Simulation summary

Formula, Symmetry, Theory, Remark, Heat of formation [eV/atom]
AgGeP, R3m, BEEF-vdW, -, -0.01
CaAu2SiSTe3, Cm, PET-OMat-S (machine-learned potential), -, -0.47
NbRu3, I4/mmm, RPA@r²SCAN, -, -0.09
CrWCl2F4, C2/m, DFT-r2SCAN, doubtful: it includes the strain energy of another functional's geometry, -2.08
FeGa2Se4, I-4, DFT-r2SCAN, doubtful: it includes the strain energy of another functional's geometry, -0.59
Au2InSn7, P1, DFT-PBEsol, -, -0.13
CaAuCu, Imm2, DFT-HSE06, -, -0.46
Li3MoO3F3, R3, DFT (LDA), doubtful: it includes the strain energy of another functional's geometry, -2.79